Simulation summary

Formula, System, Method, Remark, Result
bare GaN(10-10), "reaction AsH3(g) → AsH2* + H* (dissociative adsorption; AsH2 goes to the Ga atom and H to the N atom) at two top atoms that face each other across a trough (bare Ga and bare N), slab model with a 1.32 nm² lateral cell", transition-state theory on HSE06-D3(BJ)//r2SCAN+rVV10, r2SCAN+rVV10 missed its lab check on barriers, "log10 of the surface reaction rate constant in s⁻¹, starting from the adsorbed state, at 700 °C 11.9; log10 of the surface reaction rate constant in s⁻¹, starting from the adsorbed state, at 900 °C 12.1; log10 of the surface reaction rate constant in s⁻¹, starting from the adsorbed state, at 1100 °C 12.3"
β-Si3N4(0001) with 6.0 NH2 and 6.0 NH per nm², "etch step (*N)HfF3 + HF(g) + H2O(g) → *NH + HfF4(g) + H2O(g) (HF breaking the last Hf-N back bond, with H2O as the proton's relay; once the site has reacted with 2 HF; Hf in place of the reacting Si atom; the site also has a dative bond to *NH2), 1.50 nm² cell", transition-state theory on rev-vdW-DF2//r2SCAN+rVV10, r2SCAN+rVV10 missed its lab check on barriers; a higher saddle may lie on the way; the products lie above the transition state, "log10 k (k in s⁻¹, reaction from the adsorbed state, 25 °C) -5.8; log10 k (k in s⁻¹, reaction from the adsorbed state, 250 °C) 1.9; log10 k (k in s⁻¹, reaction from the adsorbed state, 600 °C) 5.9"
pristine (110) facet of rutile-phase SnO2, "etch step Br2(g) → Br (on 1 O) + Br (on 1 Sn) (Br2 breaking its Br-Br bond), simulation box with 1.29 nm² in-plane area", transition-state theory on rev-vdW-DF2//r2SCAN+rVV10, "not checked against measurements; may be too low, as electrons may enter the slab's coarsely sampled conduction band; sensitive to the slab's thickness", "log10 k (k in s⁻¹, reaction from the adsorbed state, 25 °C) 6.2; log10 k (k in s⁻¹, reaction from the adsorbed state, 250 °C) 8.8; log10 k (k in s⁻¹, reaction from the adsorbed state, 600 °C) 10.2"
"hydroxylated m-ZrO2 ((-111)) with surface densities of 2.3 terminal OH, 2.3 bridging OH and 2.3 H2O per nm²", "reaction O-H* + ZrCp(NMe2)3 → O-Zr(C5H5)(NMe2)2* + HNMe2 (first ligand exchange), slab model with a 1.33 nm² lateral cell", transition-state theory on ωB97M-V//r2SCAN+rVV10, r2SCAN+rVV10 missed its lab check on barriers; a lower path may exist, "log10 of the surface reaction rate constant in s⁻¹, starting from the adsorbed state, at 100 °C 11.0; log10 of the surface reaction rate constant in s⁻¹, starting from the adsorbed state, at 200 °C 11.5; log10 of the surface reaction rate constant in s⁻¹, starting from the adsorbed state, at 300 °C 11.8; log10 of the surface reaction rate constant in s⁻¹, starting from the adsorbed state, at 400 °C 12.1"
otherwise bare GaSb(110), "reaction AsH2C(CH3)3(g) + Cl* → AsHC(CH3)3* + HCl(g) (exchange with a surface group; the molecule's H atom bonds to the surface group's Cl atom, and the rest of the molecule stays on the surface) at a surface Ga atom, H on an adjacent Sb, 1.58 nm² surface cell", transition-state theory on RPBE//r2SCAN+rVV10, not checked against measurements, "log10 of the surface reaction rate constant in s⁻¹, starting from the adsorbed state, at 400 °C 5.6"
"Ge(001)-(2×1):Cl surface, apart from the reacting sites", "reaction SnH4(g) → SnH3* + H* (dissociative adsorption) at the two atoms of one dimer (bare Ge and bare Ge), slab model with a 2.56 nm² lateral cell", transition-state theory on RPBE//r2SCAN+rVV10, r2SCAN+rVV10 missed its lab check on barriers, "log10 of the surface reaction rate constant in s⁻¹, starting from the adsorbed state, at 300 °C 9.8; log10 of the surface reaction rate constant in s⁻¹, starting from the adsorbed state, at 400 °C 10.2; log10 of the surface reaction rate constant in s⁻¹, starting from the adsorbed state, at 500 °C 10.4"
OH-terminated amorphous SiO2 (4.1 OH/nm²), "reaction O-H* + O-SiI3* → (O)2SiI2* + HI (later ligand exchange; following O-H* + SiI4 → O-SiI3* + HI; the grafted Si is bonded to one O of the surface), slab model with a 1.45 nm² lateral cell", transition-state theory on ωB97M-V//r2SCAN+rVV10 with a CCSD(T) cluster correction, r2SCAN+rVV10 missed its lab check on barriers; one patch of a glass that a learned potential made, log10 k (k in s⁻¹) at 100 °C -6.7; log10 k (k in s⁻¹) at 200 °C -2.8; log10 k (k in s⁻¹) at 300 °C -0.3; log10 k (k in s⁻¹) at 400 °C 1.4
otherwise bare AlN(10-10), "reaction H* + H* → H2(g) (recombinative desorption) at two top atoms that face each other across a trough (Al-H and N-H), slab model with a 1.23 nm² lateral cell", transition-state theory on ωB97M-V//r2SCAN+rVV10, r2SCAN+rVV10 missed its lab check on barriers; the products lie above the transition state, log10 k (k in s⁻¹) at 1100 °C 8.5; log10 k (k in s⁻¹) at 1350 °C 9.2; log10 k (k in s⁻¹) at 1600 °C 9.7
otherwise clean GaAs(111)A-2×2, "reaction AsH2C(CH3)3(g) + CH3* → AsHC(CH3)3* + CH4(g) (exchange with a surface group; the molecule's H atom bonds to the surface group's C atom, and the rest of the molecule stays on the surface) at a surface Ga atom, a neighbouring As bears H, 1.66 nm² cell", transition-state theory on ωB97M-V//r2SCAN+rVV10, not checked against measurements, "log10 of the surface reaction rate constant in s⁻¹, starting from the adsorbed state, at 400 °C 2.8; log10 of the surface reaction rate constant in s⁻¹, starting from the adsorbed state, at 550 °C 4.5; log10 of the surface reaction rate constant in s⁻¹, starting from the adsorbed state, at 700 °C 5.8"
mono-I-terminated Si(100)-(2×1) (one I bonded to each dimer atom), "etch step (*Si)2(*SiI)SiI + Br(g) → (*Si)2SiIBr + *SiI• (Br• breaking the Si-Si dimer bond), periodic surface cell, 1.18 nm² in area", transition-state theory on rev-vdW-DF2//r2SCAN+rVV10, r2SCAN+rVV10 missed its lab check on barriers; includes the strain of a crowded layer; semilocal DFT tends to lower or remove radicals' barriers, "log10 of the surface reaction rate constant in s⁻¹ at 25 °C, from the adsorbed state -5.0; log10 of the surface reaction rate constant in s⁻¹ at 250 °C, from the adsorbed state 2.2; log10 of the surface reaction rate constant in s⁻¹ at 600 °C, from the adsorbed state 6.1"
clean Ir(111), "reaction MoCl5 → MoCl4* + Cl* (dissociative adsorption), slab model with a 1.02 nm² lateral cell", transition-state theory on rev-vdW-DF2//r2SCAN+rVV10, r2SCAN+rVV10 missed its lab check on barriers, "log10 of the surface reaction rate constant in s⁻¹, starting from the adsorbed state, at 100 °C 10.8; log10 of the surface reaction rate constant in s⁻¹, starting from the adsorbed state, at 200 °C 11.2; log10 of the surface reaction rate constant in s⁻¹, starting from the adsorbed state, at 300 °C 11.5; log10 of the surface reaction rate constant in s⁻¹, starting from the adsorbed state, at 400 °C 11.7"
Ti(0001) with 7.6 F per nm² on its terrace, "etch step *TiF2 + *F → TiF3(g) (the Ti is an adatom, and takes F from the terrace), 1.19 nm² cell", transition-state theory on rev-vdW-DF2//r2SCAN+rVV10, not checked against measurements; a higher saddle may lie on the way; its electronic state is in doubt; r2SCAN+rVV10's magnetism here may be an artefact; the products lie above the transition state, log10 k for crossing the barrier at 25 °C (k in s⁻¹) -0.7; log10 k for crossing the barrier at 250 °C (k in s⁻¹) 5.4; log10 k for crossing the barrier at 600 °C (k in s⁻¹) 8.6
hydroxyl-covered β-Ga2O3(010) surface bearing 5.8 terminal and 5.8 bridging OH groups nm⁻², "reaction O-H* + Ga(tBu)3 → O-Ga(tBu)2* + isobutane (first ligand exchange), slab model with a 1.37 nm² lateral cell", transition-state theory on r2SCAN+rVV10, this method missed its lab check on barriers; a lower path may exist, "log10 of the surface reaction rate constant in s⁻¹, starting from the adsorbed state, at 100 °C 1.3; log10 of the surface reaction rate constant in s⁻¹, starting from the adsorbed state, at 200 °C 3.8; log10 of the surface reaction rate constant in s⁻¹, starting from the adsorbed state, at 300 °C 5.4; log10 of the surface reaction rate constant in s⁻¹, starting from the adsorbed state, at 400 °C 6.6"
otherwise clean Si(001)-(2×1) with one subsurface Ge atom directly below the reaction site, "reaction GeH3* → GeH2* + H* (decomposition of an adsorbed fragment; the group's H moves to a surface Si atom that is two bonds from its site) at the two atoms of one dimer (Si-GeH3 and Si-H), slab model with a 2.36 nm² lateral cell", transition-state theory on HSE06-D3(BJ)//r2SCAN+rVV10, "r2SCAN+rVV10 missed its lab check on barriers; a lower path may exist; may be too high, as neighbouring dimers tilt alike at a saddle", log10 k (k in s⁻¹) at 400 °C 6.6; log10 k (k in s⁻¹) at 600 °C 7.9; log10 k (k in s⁻¹) at 800 °C 8.7; log10 k (k in s⁻¹) at 1000 °C 9.2
"hydroxylated monoclinic HfO2(001), with 7.6 bridging OH per nm²", "reaction O-H* + O-SiH2(NEt2)* → (O)2SiH2* + HNEt2 (later ligand exchange; following O-H* + SiH2(NEt2)2 → O-SiH2(NEt2)* + HNEt2; the grafted Si is bonded to one O of the surface), 1.06 nm² cell", transition-state theory on rev-vdW-DF2//r2SCAN+rVV10, r2SCAN+rVV10 missed its lab check on barriers, "log₁₀ k at 100 °C (barrier crossing, k in s⁻¹) 1.8; log₁₀ k at 200 °C (barrier crossing, k in s⁻¹) 4.1; log₁₀ k at 300 °C (barrier crossing, k in s⁻¹) 5.6; log₁₀ k at 400 °C (barrier crossing, k in s⁻¹) 6.6"
"amorphous Si2N2O with 1.7 NH2, 3.4 OH and 3.4 NH per nm²", "etch step (*N)(*O)2Si(NH2) + HCl(g) → (*N)(*O)2SiCl + NH3(g) (HCl replacing NH2), at the Si that starts bonded to O at 1.63, O at 1.64, N at 1.71 and N at 1.72 Å, whose 1.71 Å bond breaks, 1.18 nm² cell", transition-state theory on r2SCAN+rVV10, "this method missed its lab check on barriers; a higher saddle may lie on the way; a proton is already shared or passed in the adsorbed state; its edge-sharing tetrahedra may be unusually reactive; one patch of a glass that a learned potential made; one site of one small amorphous model; the saddle covers only a later part of the step; the surface is metastable, as it has a lower form", "log10 k (k in s⁻¹, reaction from the adsorbed state, 25 °C) 0.7; log10 k (k in s⁻¹, reaction from the adsorbed state, 250 °C) 6.0; log10 k (k in s⁻¹, reaction from the adsorbed state, 600 °C) 8.8"
a-InGaZnO4 at a surface coverage of 6.9 OH/nm², "reaction O-ZnMe* + H2O → O-Zn(OH)* + CH4 (co-reactant's ligand exchange; following O-H* + ZnMe2 → O-ZnMe* + CH4; the grafted Zn is bonded to two O of the surface), simulation box cross-sectional area: 1.16 nm2", transition-state theory on rev-vdW-DF2//r2SCAN+rVV10, r2SCAN+rVV10 missed its lab check on barriers; a lower path may exist; one patch of a glass that a learned potential made; the barrier may be largely the molecule's release from another site, base-10 logarithm of the forward reaction rate constant (s⁻¹) from the adsorbed complex at 300 °C 0.7; base-10 logarithm of the forward reaction rate constant (s⁻¹) from the adsorbed complex at 400 °C 2.4
bare α-Al2O3(0001), "reaction SiH4 → SiH3* + H* (dissociative adsorption), 1.37 nm² cell", transition-state theory on rev-vdW-DF2//r2SCAN+rVV10, r2SCAN+rVV10 missed its lab check on barriers; other bonds change too, base-10 logarithm of the forward reaction rate constant (s⁻¹) from the adsorbed complex at 300 °C 9.0; base-10 logarithm of the forward reaction rate constant (s⁻¹) from the adsorbed complex at 400 °C 9.3
bare Cu2O(111), "reaction TiCl4 → TiCl3* + Cl* (dissociative adsorption), simulation box cross-sectional area: 1.24 nm2", transition-state theory on HSE06-D3(BJ)//r2SCAN+rVV10, r2SCAN+rVV10 missed its lab check on barriers; its electronic state is in doubt; other bonds change too, base-10 logarithm of the forward reaction rate constant (s⁻¹) from the adsorbed complex at 100 °C 6.8; base-10 logarithm of the forward reaction rate constant (s⁻¹) from the adsorbed complex at 200 °C 8.2; base-10 logarithm of the forward reaction rate constant (s⁻¹) from the adsorbed complex at 300 °C 9.1; base-10 logarithm of the forward reaction rate constant (s⁻¹) from the adsorbed complex at 400 °C 9.7
"otherwise clean GaP(001)-2×4, mixed-dimer model", "reaction C2H5* + H* → C2H6(g) (recombinative desorption) at the two atoms of one dimer (Ga-C2H5 and P-H), simulation box cross-sectional area: 2.36 nm2", transition-state theory on RPBE//r2SCAN+rVV10, r2SCAN+rVV10 missed its lab check on barriers; a higher saddle may lie on the way; the surface rearranged as it relaxed, "log₁₀ k at 400 °C (barrier crossing, k in s⁻¹) 1.7; log₁₀ k at 550 °C (barrier crossing, k in s⁻¹) 3.7; log₁₀ k at 700 °C (barrier crossing, k in s⁻¹) 5.2"
otherwise bare InP(110), "reaction AsHC(CH3)3* → AsH* + H* + CH2C(CH3)2(g) (β-hydride elimination; the group's β H atom goes to a surface P atom that is bonded to its site) at two bonded surface atoms (In-AsHC(CH3)3 and P-H), slab model with a 1.47 nm² lateral cell", transition-state theory on HSE06-D3(BJ)//r2SCAN+rVV10, not checked against measurements; a lower path may exist, log10 k (k in s⁻¹) at 400 °C -5.6; log10 k (k in s⁻¹) at 550 °C -1.9; log10 k (k in s⁻¹) at 700 °C 0.7
bare InN(10-10), "reaction AlCl3(g) → AlCl2* + Cl* (dissociative adsorption; AlCl2 goes to the N atom and Cl to the In atom) at two bonded surface atoms (bare In and bare N), slab model with a 1.61 nm² lateral cell", transition-state theory on RPBE//r2SCAN+rVV10, r2SCAN+rVV10 missed its lab check on barriers; the saddle may be that of another motion, "log10 of the surface reaction rate constant in s⁻¹, starting from the adsorbed state, at 400 °C 9.4; log10 of the surface reaction rate constant in s⁻¹, starting from the adsorbed state, at 550 °C 10.0; log10 of the surface reaction rate constant in s⁻¹, starting from the adsorbed state, at 700 °C 10.4"
otherwise H-covered diamond(111), "reaction PH2* → PH* + H* (decomposition of an adsorbed fragment; the group's H moves to a surface C atom that is two bonds from its site) at two neighbouring top atoms (C-PH2 and bare C), simulation box cross-sectional area: 0.88 nm2", transition-state theory on HSE06-D3(BJ)//r2SCAN+rVV10, r2SCAN+rVV10 missed its lab check on barriers, "log₁₀ k at 700 °C (barrier crossing, k in s⁻¹) 11.3; log₁₀ k at 900 °C (barrier crossing, k in s⁻¹) 11.6; log₁₀ k at 1100 °C (barrier crossing, k in s⁻¹) 11.8"
"AlAs(110), otherwise clean", "reaction CH3* + H* → CH4(g) (recombinative desorption) at two bonded surface atoms (Al-CH3 and As-H), simulation box cross-sectional area: 1.36 nm2", transition-state theory on rev-vdW-DF2//r2SCAN+rVV10, r2SCAN+rVV10 missed its lab check on barriers; a higher saddle may lie on the way, "log₁₀ k at 400 °C (barrier crossing, k in s⁻¹) 3.4; log₁₀ k at 550 °C (barrier crossing, k in s⁻¹) 5.1; log₁₀ k at 700 °C (barrier crossing, k in s⁻¹) 6.3"
clean Cu(111), "reaction Ta(NMe2)5 → Ta(NMe2)4* + NMe2* (dissociative adsorption), slab model with a 0.88 nm² lateral cell", transition-state theory on rev-vdW-DF2//r2SCAN+rVV10, r2SCAN+rVV10 missed its lab check on barriers; crowded by its periodic images, "log10 of the surface reaction rate constant in s⁻¹, starting from the adsorbed state, at 100 °C -5.5; log10 of the surface reaction rate constant in s⁻¹, starting from the adsorbed state, at 200 °C -1.6; log10 of the surface reaction rate constant in s⁻¹, starting from the adsorbed state, at 300 °C 1.0; log10 of the surface reaction rate constant in s⁻¹, starting from the adsorbed state, at 400 °C 2.8"